{"compound": "monoclinic Ir-Ni compound Ir7Ni3", "space_group": "C2/m", "system": "+2.25% biaxial strain in the (001) plane, other dimensions held", "method": "GGA-PBEsol", "DOS near EF (about ±0.2 eV) [states/eV per atom]": 1.606, "spin polarization P close to the Fermi level [%]": 1.63, "maximum site-projected spin moment [Bohr magnetons]": 0.381, "total energy per atom referenced to zero strain [meV per atom]": 29.17, "mean in-plane stress σ∥ (positive = tensile) [GPa]": 15.25}
{"compound": "hexagonal NpN (neptunium nitride)", "space_group": "P63mc", "method": "GGA-PBEsol", "DOS near EF (about ±0.2 eV) [states/eV per atom]": 2.304, "average Fermi velocity [10⁵ m/s]": 0.515, "spin polarization P close to the Fermi level [%]": 96.89, "polycrystalline shear modulus in the Voigt-Reuss-Hill approximation [GPa]": 20.35, "modulus of elasticity (Hill average) [GPa]": 58.23, "total energy with respect to the NaCl-type structure [meV per atom]": 380.4}